Computed values

crystal & space group & case & functional & remark & result \\
\hline
Sr2BiAsO6 & I4/m & - & PBE & - & harmonic mean of the directional hole effective masses 0.979 m_e \\
tetragonal KScTi$_{2}$O$_{6}$ & P4/mmm, tetragonal & - & LDA & - & harmonic mean of the directional hole effective masses 1.069 m_e \\
tetragonal AgCuCl$_{2}$ & P4/mmm, tetragonal & - & AM05 & doubtful & harmonic mean of the directional hole effective masses 1.037 m_e \\
orthorhombic SnGeSi$_{2}$O$_{8}$ & Immm, orthorhombic & at 6 GPa & mBJ & - & harmonic mean of the directional hole effective masses 1.512 m_e \\
cubic LaAlO3 & Pm-3m & -1% uniaxial strain along [110] & PBE & doubtful & harmonic mean of the directional hole effective masses 0.920 m_e \\
wurtzite AlN & P63mc & -1.6% biaxial strain in the (10-10) plane & WC & - & harmonic mean of the directional hole effective masses 0.672 m_e \\
CaCu2O4 & I41/a & -1.5% biaxial strain in the (001) plane & PBEsol & doubtful & harmonic mean of the directional hole effective masses 4.014 m_e \\
cubic Li$_{7}$AgO$_{4}$ & P-43m, cubic & on the lattice of NaLi7O4 & PBEsol & - & harmonic mean of the directional hole effective masses 1.796 m_e \\
MgTiO3 & P4mm & - & PBEsol+U & doubtful & harmonic mean of the directional hole effective masses 1.375 m_e \\
orthorhombic Ca$_{2}$CdZnO$_{4}$ & Pmm2, orthorhombic & - & PBEsol & - & harmonic mean of the directional hole effective masses 1.054 m_e \\
fluorite zirconia & - & - & AM05 & - & harmonic mean of the directional hole effective masses 0.700 m_e \\
orthorhombic SiC$_{3}$ & Imm2, orthorhombic & +3% uniaxial strain along [100] & GFN1-xTB (tight binding) & - & harmonic mean of the directional hole effective masses 1.052 m_e; strain energy per atom 11.42 meV/atom; σ (uniaxial, tension positive) 14.29 GPa \\